compound & space group & system & method & remark & result & experiment \\
\hline
NbMoSe$_4$ & P$\bar{6}$m2 & -1.5% equibiaxial strain in (0001) & GFN1-xTB (tight binding) & doubtful: it relaxed to a cell whose proportions differ from the given one's by over 8% & density of states within about 0.2 eV of the Fermi level 0.785 states/eV per atom; energy relative to the unstrained cell 3.409 meV/atom; mean in-plane stress, positive in tension -2.049 GPa & - \\
GeSiN$_2$O & Cm & - & PBE & - & shortest distance from O to its first shell of neighbours 1.646 Å; longest distance from O to its first shell of neighbours 1.776 Å & - \\
Ge2Si & I4/mmm & - & PET-MAD-S 1.6 (machine-learned potential) & - & energy of formation 0.6 eV per atom & - \\
LaScSb & I4/mmm & - & r2SCAN & doubtful: it includes the strain energy of another functional's geometry & energy of formation -1.0 eV per atom & - \\
ZrMoPt$_4$Si$_6$ & Pm & uniaxially strained by +1.5% along [001], zero transverse strain & WC & - & density of states within about 0.4 eV of the Fermi level 0.290 states/eV per atom & - \\
ErNiBi & F-43m & on the lattice of ScNiBi & PBEsol & - & net moment 0.9 μB per atom & - \\
cadmium diarsenide (CdAs$_2$) & I4$_1$22 & +1% equibiaxial strain in (001) & PBEsol & - & volume 25 Å³ per atom & - \\
tin dioxide (SnO$_2$) & Fd$\bar{3}$m & - & B3LYP & - & calculated band gap 3.2 eV & SnO2 (phase not stated): band gap = 3.5 eV (before swift heavy ion irradiation) \\